Calculated properties

Compound & Symmetry & Functional & Net magnetic moment [μB per atom] \\
\hline
MoBrCl₂ & No. 36 & r²SCAN+rVV10 & 0.00 \\
MnNb2S4 & Cc & r²SCAN+rVV10 & 0.00 \\